Computed values

CO2 on the siloxane-terminated α-quartz SiO2(0001) surface, non-dissociative adsorption, θ = 0.70 nm⁻² by r²SCAN+rVV10 => distortion energy of the surface on adsorption 0.00 eV, adsorbate distortion energy 0.00 eV, interaction energy between the distorted adsorbate and distorted surface -0.22 eV, nonlocal dispersion contribution to the adsorption energy -0.12 eV, ΔZPE of adsorption 0.02 eV, highest-frequency harmonic mode of the adsorbate 2412 cm⁻¹
low-density amorphous InGaZnO4 (4.75 g/cm³), In atom (with a share of the trapped electrons; neighbours O at 2.08, 2.19 and 2.24 Å; nearest metal Zn at 2.59 Å; 1.79 Å from the defect) at an O vacancy (charge 0; the missing O was bonded to 2 In and 1 Zn; nearest metals In at 1.8 Å, Zn at 2.2 Å, In at 2.5 Å, Ga at 3.3 Å and In at 3.6 Å) by HSE06 ΔSCF on r²SCAN geometries (remark: not checked against measurements; a learned potential made the glass; includes a lasting rearrangement of the glass) => core-electron binding energy shift ΔCEBE of In 3d from the In mean in the defect-free film -0.16 eV